{"formula": "rock salt PbSe", "sg": "Fm-3m", "case": "Cu_Pb", "xc": "r2SCAN+rVV10", "minimum Cu–Se interatomic distance in charge state -1 [Å]": 2.38, "copper displacement from the lattice site in the -1 charge state [Å]": 1.43}